DFT results

HSE06 on r2SCAN geometries run on indium gallium oxide (amorphous, 2 In per 1 Ga), O atom (bonded to 4 In; 3.75 Å from the defect) at interstitial H (charge +1; as a hydroxyl; nearest metals In at 2.5 Å, Ga at 2.6 Å, In at 2.6 Å, Ga at 2.8 Å and In at 2.8 Å) (remark: such values missed their lab check; a learned potential made the glass) finished: ¹⁷O quadrupolar coupling constant C_Q = 1.86 MHz
LAK on r2SCAN geometries run on gallium zinc oxide (amorphous, 2 Ga per 1 Zn), O atom (bonded to 2 Ga and 1 Zn; 2.75 Å from the defect) at an O vacancy holding two H (charge 0; as two H on metals; the missing O was bonded to 2 Ga and 1 Zn; nearest metals Ga at 2.0 Å, Zn at 2.0 Å, Ga at 2.3 Å, Ga at 3.2 Å and Ga at 3.2 Å) (remark: such values missed their lab check; a learned potential made the glass) finished: ¹⁷O quadrupolar coupling constant C_Q = 5.21 MHz
HSE06 on r2SCAN geometries run on InGaZnO4 in the amorphous state, O atom (neighbours Ga at 2.02 Å (which has 5 O), In at 2.08 Å (5 O), In at 2.10 Å (5 O), Zn at 2.40 Å (5 O); 2.55 Å from the defect) at an O vacancy with one H 2.2 Å away (charge -1; as H on metal; the missing O was bonded to 1 In, 1 Ga and 1 Zn; the metals nearest to the vacant site are In at 1.6 Å, Ga at 1.7 Å, Zn at 2.5 Å, Zn at 2.7 Å and Ga at 3.7 Å) (remark: such values missed their lab check; a learned potential made the glass; metals trap two of the electrons, and in HSE06 such forms are almost never as stable as charge +1) finished: ¹⁷O quadrupolar coupling constant C_Q = 4.21 MHz, EFG asymmetry parameter η = 0.04
HSE06 on r2SCAN geometries run on amorphous mixed oxide of indium, gallium and zinc in the atomic proportions 3:2:1, O atom (bonded to 1 In, 1 Ga and 1 Zn; 3.55 Å from the defect) at interstitial H (charge -1; as a hydroxyl; nearest metals Ga at 2.3 Å, Ga at 2.6 Å, Zn at 2.6 Å, Ga at 2.7 Å and In at 2.9 Å) (remark: such values missed their lab check; a learned potential made the glass; it may ionize in a larger cell; metals trap two of the electrons, and in HSE06 such forms are almost never as stable as charge +1) finished: ¹⁷O quadrupolar coupling constant C_Q = 6.43 MHz
LAK on r2SCAN geometries run on indium gallium oxide (amorphous, 1 In per 5 Ga), O atom (bonded to 4 Ga at 1.86 to 2.30 Å), quenched structure 4, no defects (remark: such values missed their lab check; a learned potential made the glass) finished: ¹⁷O quadrupolar coupling constant C_Q = -2.95 MHz
HSE06 on r2SCAN geometries run on indium zinc oxide (amorphous, 5 In per 1 Zn), O atom (bonded to 3 In and 1 Zn; 2.93 Å from the defect) at an O vacancy (charge 0; the missing O was bonded to 4 In; nearest metals In at 1.9 Å, In at 1.9 Å, In at 2.3 Å, In at 2.4 Å and In at 3.8 Å) (remark: such values missed their lab check; a learned potential made the glass; it may ionize in a larger cell) finished: ¹⁷O quadrupolar coupling constant C_Q = 2.75 MHz
LAK on r2SCAN geometries run on indium zinc oxide (amorphous, 1 In per 3 Zn), O atom (bonded to 2 In and 2 Zn; 3.17 Å from the defect) at an O vacancy with one H 3.5 Å away (charge -1; as H on metal; the missing O was bonded to 1 In and 3 Zn; the metals nearest to the vacant site are Zn at 1.5 Å, Zn at 2.0 Å, Zn at 2.1 Å, In at 2.1 Å and In at 3.5 Å) (remark: such values missed their lab check; a learned potential made the glass; it may ionize in a larger cell; metals trap two of the electrons, and in HSE06 such forms are almost never as stable as charge +1; the sign means little, as η is near 1) finished: ¹⁷O quadrupolar coupling constant C_Q = -2.14 MHz
DFT (r2SCAN) run on amorphous mixed oxide of indium, gallium and zinc in the atomic proportions 2:1:2, O atom (of a hydroxyl; neighbours Zn at 2.13 Å (which has 5 O), In at 2.21 Å (6 O), Zn at 2.21 Å (5 O); H at 0.965 Å; 0.96 Å from the defect) at interstitial H (charge -1; as a hydroxyl; nearest metals In at 2.7 Å, Zn at 2.7 Å, Zn at 2.7 Å, Ga at 2.9 Å and Zn at 3.0 Å) (remark: such values missed their lab check; a learned potential made the glass; metals trap two of the electrons, and in HSE06 such forms are almost never as stable as charge +1; includes a lasting rearrangement of the glass) finished: ¹⁷O quadrupolar coupling constant C_Q = -7.16 MHz, EFG asymmetry parameter η = 0.65
HSE06 on r2SCAN geometries run on amorphous mixed oxide of indium, gallium and zinc in the atomic proportions 1:4:1, O atom (bonded to 1 In and 3 Ga; 2.94 Å from the defect) at an O vacancy (charge 0; the missing O was bonded to 3 Ga and 1 Zn; nearest metals Ga at 1.4 Å, Ga at 1.8 Å, Ga at 2.4 Å, Zn at 2.5 Å and Ga at 3.7 Å) (remark: such values missed their lab check; a learned potential made the glass) finished: ¹⁷O quadrupolar coupling constant C_Q = 2.87 MHz
DFT (r2SCAN) run on indium gallium oxide (amorphous, 1 In per 2 Ga), O atom (bonded to 3 In; 3.41 Å from the defect) at an O vacancy (charge +2; the missing O was bonded to 2 Ga; nearest metals Ga at 2.2 Å, Ga at 2.7 Å, Ga at 2.9 Å, In at 3.4 Å and In at 3.5 Å) (remark: such values missed their lab check; a learned potential made the glass) finished: ¹⁷O quadrupolar coupling constant C_Q = 4.72 MHz, EFG asymmetry parameter η = 0.22
HSE06 on r2SCAN geometries run on amorphous mixed oxide of indium, gallium and zinc in the atomic proportions 1:3:2, O atom (bonded to 3 Ga; 2.81 Å from the defect) at an O vacancy holding two H (charge 0; as two H on metals; the missing O was bonded to 1 Ga and 3 Zn; nearest metals Zn at 1.7 Å, Zn at 2.0 Å, Ga at 2.3 Å, Zn at 2.9 Å and Ga at 3.2 Å) (remark: such values missed their lab check; a learned potential made the glass; the sign means little, as η is near 1) finished: ¹⁷O quadrupolar coupling constant C_Q = -3.82 MHz
HSE06 on r2SCAN geometries run on amorphous mixed oxide of indium, gallium and zinc in the atomic proportions 2:3:1, O atom (bonded to 2 Ga and 1 Zn; 3.09 Å from the defect) at an O vacancy (charge 0; the missing O was bonded to 2 In, 1 Ga and 1 Zn; nearest metals Zn at 1.6 Å, Ga at 1.7 Å, In at 2.4 Å, In at 2.6 Å and In at 3.5 Å) (remark: such values missed their lab check; a learned potential made the glass) finished: ¹⁷O quadrupolar coupling constant C_Q = 4.91 MHz